Simulation summary

| Compound | Symmetry | Method | Remark | Formation energy [eV per atom] |
|---|---|---|---|---|
| Cs2BaSn2Te4 | C2/m | DFT-PBEsol | - | -0.9 |
| ordered Ga0.2Sc0.8N | I-4 | DFT-r2SCAN | - | -1.6 |
| HfTeH2 | R3m | PBEsol+D3(BJ)+SOC | - | -0.6 |
| ordered LiAlS0.5Se1.5 | C2 | r2SCAN+rVV10+SOC | - | -1.3 |
| Cs3TlF4 | R3m | DFT-r2SCAN | - | -2.6 |
| ZrTaCN | Pmm2 | DFT-PBEsol | - | -1.2 |
| V3SnN | Pm-3m | DFT-r2SCAN | - | -0.6 |
| Mg3Zn2Se2Te3 | R3m | DFT-HSE06 | - | -1.0 |
| WTiSSe3 | P3m1 | DFT-PBEsol | doubtful: it includes the strain energy of another functional's geometry | -0.8 |
| K2AcSbSe4 | P2/m | DFT-r2SCAN | - | -1.4 |
| Rb2SBr4I2 | C2/m | BEEF-vdW | - | -0.9 |
| TaLaSbO | P4/nmm | DFT-PBEsol | - | -1.7 |